formula & symmetry & theory & result & measured \\
\hline
MgCsAs & No. 129 & r2SCAN+rVV10 & cell volume per atom 30.2 Å³/atom & - \\
gamma-tellurium dioxide & - & HSE06 & computed band gap 4.25 eV & TeO2 (α, P41212): optical gap = 3.75 eV \\
NiSiTe & No. 216 & r2SCAN & net magnetization 0.00 μ_B/atom & - \\
AcPbTlCl$_6$ & No. 44 & r2SCAN+rVV10 & cell volume per atom 29.9 Å³/atom & - \\
AgMg$_2$Ca & No. 62 & r2SCAN & cell volume per atom 24.6 Å³/atom & - \\
SnPd$_4$Mg$_2$Si & No. 166 & r2SCAN & smallest eigenvalue of the plasma frequency tensor 6.29 eV; solar absorptivity of a planar surface 31 %; negative of the ratio of the real to the imaginary part of the permittivity at 800 nm 3.86; reflectivity R(λ = 800 nm) 89 %; T$_{vis}$ (daylight, 10 nm thick film) 71 %; polarization contrast in reflectance at 800 nm 0 points & - \\
KCu2Si & R-3m & phonons alone in r2SCAN, at 300 K & electron λ$_{mfp}$ (300 K, r2SCAN) 8.6 nm & - \\
Cd$_2$AsO$_4$F & No. 15 & an independent-particle absorption spectrum (r2SCAN, shifted to HSE06's gap) & birefringence at 589 nm 0.021; real refractive index (589 nm) 1.78; computed offset of the absorption edge above E$_g$ 0.76 eV & - \\